Computed values

## Ni3Ge2 in R-3m
r2SCAN results
formation enthalpy: -0.26 eV/atom

## RuO3 in R-3c
r2SCAN+rVV10 results
remark: the magnetic order is undecided
largest atomic magnetic moment: 0.58 μB
μ_0M_s: 0.00 T
magnitude of the spin polarization at the Fermi level: 0.00 %
energy gain of the FM state over the most stable alternative spin configuration: -2.7 meV per magnetic atom

## C3S2 in Cmce
diffusion Monte Carlo on cohesion (with LDA's fixed nodes) results
DMC atomization energy per atom: 5.05 eV/atom

## MnFe7B4 in Amm2, double counting: fixed, bands: r2scan, kelvin: 600
r2SCAN+DMFT at 600 K with a fixed double counting results
minimum of the magnetic-ion character at the VBM and at the CBM (DMFT, 0 if gapless or if the gap is set by a wide band): 0.00 %

## Hf4PtSi5 in P4/m
r2SCAN results
ρ: 10.70 g/cm^3
decomposition energy (negative if stable): 209 meV atom⁻¹
crystal binding energy relative to isolated atoms: 6.10 eV/atom
DOS at the Fermi level: 0.66 per eV per atom

## CuIn2GeO6 in Pbca
r2SCAN results
ρ: 6.68 g/cm^3
decomposition energy (negative if stable): 21 meV atom⁻¹
crystal binding energy relative to isolated atoms: 4.57 eV/atom

## AgAl3O5 in P-6m2
r2SCAN results
total magnetic moment per atom: 0.00 μB/atom

## Cu4Co2O5 in Pc
r2SCAN+U results
ρ: 5.01 g/cm^3
decomposition energy (negative if stable): 189 meV atom⁻¹
DOS at the Fermi level: 0.22 per eV per atom